Simulation summary

compound, symmetry, theory, unit cell dimension a [Å], lattice constant c [Å], mass per unit volume [g/cm³], average nearest-neighbor distance ⟨dNN⟩ [Å]
Ag3In, P-3m1, GGA-PBEsol, 3.011, 9.263, 10.01, 2.866